{"formula": "VMn3Co8Si4(1 0 0) surface", "sg": "Pm-3m", "xc": "r²SCAN", "E_surf [J/m²]": 2.7}
{"formula": "thallium indium selenide(1 0 0) surface", "sg": "I4/mcm", "xc": "r²SCAN+rVV10", "E_surf [J/m²]": 0.3}
{"formula": "LiLaV2O6", "sg": "Cmmm", "case": "(001) surface", "xc": "r²SCAN", "E_surf [J/m²]": 1.0}
{"formula": "Sr3Ca5Mn8O24", "sg": "Pm", "case": "(14-1) surface", "xc": "r²SCAN", "E_surf [J/m²]": 1.3}
{"formula": "CdAlSbSe(2 2 1) surface", "sg": "Cc", "xc": "r²SCAN+rVV10", "E_surf [J/m²]": 0.6}
{"formula": "La2CuAlO6(1 1 2) surface", "sg": "P21/c", "xc": "r²SCAN+U", "E_surf [J/m²]": 1.0}
{"formula": "K2AgHgAsSe(0001) surface", "sg": "P-3m1", "xc": "r²SCAN+rVV10", "E_surf [J/m²]": 0.5}
{"formula": "Mn4Pt2Zn2C(1 0 0) surface", "sg": "P4/mmm", "xc": "r²SCAN", "E_surf [J/m²]": 1.6}
{"formula": "beryllium aluminium oxide(1 0 0) surface", "sg": "Fd-3m", "xc": "r²SCAN", "remark": "may be polar", "E_surf [J/m²]": 2.7}
{"formula": "Zr2Nb3Fe7(01-12) surface", "sg": "P-3m1", "xc": "PBEsol", "E_surf [J/m²]": 2.8}
{"formula": "KTlBiF6(11-22) surface", "sg": "P3", "xc": "r²SCAN", "E_surf [J/m²]": 0.3}
{"formula": "Co6PdPt(1 1 0) surface", "sg": "Fm-3m", "xc": "PBEsol", "E_surf [J/m²]": 2.6}
{"formula": "CaCoN(1 0 1) surface", "sg": "P42/mmc", "xc": "r²SCAN", "E_surf [J/m²]": 1.4}
{"formula": "Cs10CrO5(N3)5F(-1 2 1) surface", "sg": "P1", "case": "spin polarization neglected", "xc": "r²SCAN+rVV10", "remark": "perhaps lowered by a distortion", "E_surf [J/m²]": 0.2}
{"formula": "BeSc2SiN4(1 0 1) surface", "sg": "P21", "xc": "r²SCAN", "E_surf [J/m²]": 1.6}
{"formula": "KNaTi2Te4", "sg": "P-3m1", "case": "(10-13) surface", "xc": "r²SCAN", "E_surf [J/m²]": 0.3}
{"formula": "AgGaAl2(01-12) surface", "sg": "R-3m", "xc": "r²SCAN", "E_surf [J/m²]": 0.8}
{"formula": "Sr3NiPd8(01-12) surface", "sg": "R3m", "xc": "r²SCAN", "E_surf [J/m²]": 1.2}
{"formula": "zinc silicon nitride(10-14) surface", "sg": "R-3m", "xc": "r²SCAN", "E_surf [J/m²]": 0.6}
{"formula": "Mg3MoN4(10-14) surface", "sg": "P-6m2", "xc": "r²SCAN", "remark": "may be polar", "E_surf [J/m²]": 1.3}
{"formula": "CoPd5Si2(0 1 -1) surface", "sg": "P-1", "xc": "r²SCAN", "E_surf [J/m²]": 1.5}
{"formula": "barium trimolybdate(1 0 1) surface", "sg": "P21/c", "xc": "r²SCAN", "E_surf [J/m²]": 0.3}
{"formula": "NaFeCr4S8(2 1 0) surface", "sg": "F-43m", "xc": "r²SCAN", "E_surf [J/m²]": 0.6}
{"formula": "AlTe2I(0 1 1) surface", "sg": "I212121", "xc": "r²SCAN", "E_surf [J/m²]": 0.1}
{"formula": "BaIn2Ge6As2", "sg": "P-3m1", "case": "(10-11) surface", "xc": "r²SCAN", "E_surf [J/m²]": 0.7}
{"formula": "NaHgAs(10-11) surface", "sg": "P-62m", "xc": "r²SCAN+rVV10", "E_surf [J/m²]": 0.5}
{"formula": "NdCoSi", "sg": "I41md", "case": "(101) surface", "xc": "r²SCAN", "E_surf [J/m²]": 1.4}
{"formula": "Mn4Ir3Al4(2 0 1) surface", "sg": "P4/mmm", "xc": "r²SCAN", "E_surf [J/m²]": 1.9}
{"formula": "CsLiF2(1 0 1) surface", "sg": "I4/mcm", "xc": "r²SCAN", "remark": "perhaps lowered by a distortion", "E_surf [J/m²]": 0.3}
{"formula": "Fe3Al2B2(0 6 1) surface", "sg": "Cmmm", "xc": "r²SCAN", "E_surf [J/m²]": 2.0}
{"formula": "Ca2CuNiN2(0 0 1) surface", "sg": "P42/mnm", "xc": "r²SCAN", "E_surf [J/m²]": 1.4}
{"formula": "marcasite cobalt disulphide(2 1 0) surface", "xc": "r²SCAN+rVV10", "E_surf [J/m²]": 0.9}